{"formula": "SrTaNO2", "sg": "Pmc21", "case": "(010)-oriented surface, film thickness 5.7 Å", "xc": "PBEsol", "ionisation energy [eV]": 3.72}
{"formula": "Au3In2Ga4", "sg": "P-3m1", "case": "Zn dopant on a Ga site (10-fold site), Zn doping level: 6.25%", "xc": "PBE", "density of states within about 0.4 eV of the Fermi energy [states/eV per atom]": 0.327}
{"formula": "wurtzite indium monophosphide", "case": "(10-10)-oriented surface, film thickness 14.3 Å", "xc": "HSE06@PBE", "electron affinity [eV]": 3.77, "lab value": "InP (zincblende, F-43m): electron affinity = 4.35 eV (300 K)"}
{"formula": "YScNb2O8", "sg": "P2", "xc": "WC", "remark": "doubtful: it includes the strain energy of another functional's geometry", "enthalpy of formation [eV atom⁻¹]": -3.21}